Simulation summary

At the TASK level, ordered PbS0.25Se0.75 (P21/m) (remark: doubtful) shows a harmonic average of the effective mass of holes over crystal directions of 0.173 m₀.
According to r2SCAN meta-GGA, CsRbMgCrH6 (P3m1) has a harmonic average of the effective mass of holes over crystal directions of 3.336 m₀, a polycrystalline shear modulus in the Voigt-Reuss-Hill approximation of 12.08 GPa, an E_Hill of 30.26 GPa, an energy of mixing ΔE_mix (reference states: Cs2MgCrH6 and Rb2MgCrH6, both in space group P-3m1) of 2.834 meV per atom, a Poisson's ratio (Voigt–Reuss–Hill average) of 0.253 and a longitudinal wave velocity of the polycrystalline aggregate of 3.509 km s⁻¹.